Calculations on gaseous Bi(SH) (name: (sulfanyl)bismuth) with B2GP-PLYP-D3(BJ)//ωB97X-D3(BJ) (remark: not checked against measurements) yield a vertical ionization energy of 7.68 eV, an adiabatic ionization energy of 7.71 eV, a vertical electron affinity of 1.26 eV, an adiabatic electron affinity of 1.38 eV and an anion vertical detachment energy of 1.37 eV.